Calculations on the gas-phase ligand exchange via proton transfer NbCl$_5$ + (CH$_3$)$_3$CNH$_2$ → Nb((CH$_3$)$_3$CNH)Cl$_4$ + HCl with ωB97X-D3(BJ) yield a d(Nb–N) of the new bond in the first product of 1.88 Å, a MBO of the newly formed Nb–N bond in product 1 of 1.30, a q$_{Hirshfeld}$(Nb) in product 1 of 0.77 e, a r_H–Cl (new bond in product 2) of 1.28 Å and a Mayer bond order (MBO) of the newly formed H–Cl bond in the second product of 0.99.
Calculations on gaseous Nb(NMe2)4 (name: tetrakis(dimethylamido)niobium) with ωB97X-D3(BJ) yield a distance from central Nb to ligand N of 1.990 Å, a minimum bond angle θ(N–Nb–N) of 109 degrees and a largest N–Nb–N bond angle of 110 degrees.
Calculations on gaseous Nb(NtBu)Br2⁻ (triplet, anion of: dibromo(tert-butylimido)niobium) with ωB97X-D3(BJ) yield a Nb–N interatomic distance of 1.767 Å, a distance from central Nb to ligand Br of 2.573 Å, a Br–Nb–Br angle of 123 degrees and a bond angle ∠(Br–Nb–N) of 119 degrees.
With PBE0-D3(BJ), we obtain for gaseous Nb(NtBu)Cl3 a Nb-N bond distance, center to ligand of 1.715 Å, a Nb-Cl bond distance, center to ligand of 2.295 Å, an intrinsic atomic orbital charge on the central Nb of 1.24 e and a central-atom Nb charge from Bader charge analysis of 2.31 e.
With ωB97X-D3(BJ), we obtain for gaseous Nb(NtBu)F⁺ (doublet, cation of: (tert-butylimido)fluoroniobium) a Nb–N interatomic distance of 1.694 Å, a Nb–F interatomic distance of 1.840 Å and a bond angle ∠(F–Nb–N) of 105 degrees.
Calculations on gaseous Nb(NH2)⁻ (quartet, anion of: amidoniobium) with ωB97X-D3(BJ) yield a Nb–N interatomic distance of 2.008 Å.
With B3LYP-D4/C-PCM, we obtain for the second intermediate in the aqueous cleavage of the Nb-N bond of NbO(OH)2-NHNbO(OH)2 (a cluster model of the oxidised surface of a nitride of Nb) by H2O2 (keeping its O-O bond) (3 further explicit waters, etchant at 1 mol/L, a path on which the metal first binds the new group; at this point: with the bond whole and a new group other than water on the metal) a r(Nb–N_leaving) of 2.228 Å.
Calculations on an intermediate of the gas-phase ligand exchange Nb((CH3)3CN)(N(CH3)2)3 + SiH2Cl2 → Nb((CH3)3CN)(N(CH3)2)2Cl + SiH2ClN(CH3)2 (singlet, with both the old and the new bonds, off the path) with ωB97X-D3(BJ) yield a niobium–nitrogen distance for the bond that the reaction cleaves of 2.19 Å, a Mayer bond order (MBO) of the Nb–N bond cleaved during the reaction of 0.48, a silicon–chlorine distance for the bond that the reaction cleaves of 2.15 Å, a Mayer bond order (MBO) of the Si–Cl bond cleaved during the reaction of 0.84, a d(Nb–Cl) for the bond formed by the reaction of 2.85 Å and a MBO(Nb–Cl) for the bond formed during the reaction of 0.37.
With ωB97X-D3(BJ), we obtain for the gas-phase ligand exchange via proton transfer NbCl$_5$ + HN(CH$_3$)$_2$ → Nb(N(CH$_3$)$_2$)Cl$_4$ + HCl a d(Nb–N) of the new bond in the first product of 1.88 Å, a MBO of the newly formed Nb–N bond in product 1 of 1.28, a q$_{Hirshfeld}$(Nb) in product 1 of 0.76 e, a r_H–Cl (new bond in product 2) of 1.28 Å and a Mayer bond order (MBO) of the newly formed H–Cl bond in the second product of 0.99.
Calculations on gaseous Nb(NtBu)F3⁺ (doublet, cation of: (tert-butylimido)trifluoroniobium) with ωB97X-D3(BJ) yield a Nb–N interatomic distance of 1.830 Å, a smallest niobium–fluorine internuclear separation (central atom to ligand) of 1.816 Å, a maximum centre-to-ligand Nb–F distance of 1.825 Å, a minimum bond angle θ(F–Nb–F) of 107 degrees, a largest F–Nb–F bond angle of 116 degrees and a bond angle ∠(F–Nb–N) of 107 degrees.
With ωB97X-D3(BJ), we obtain for gaseous Nb(NtBu)H (name: (tert-butylimido)hydridoniobium) a Nb–N interatomic distance of 1.726 Å, a distance from central Nb to ligand H of 1.795 Å and a bond angle ∠(H–Nb–N) of 103 degrees.
With ωB97X-D3(BJ), we obtain for gaseous Nb(NtBu)⁺ (triplet, cation of: (tert-butylimido)niobium) a Nb–N interatomic distance of 1.703 Å.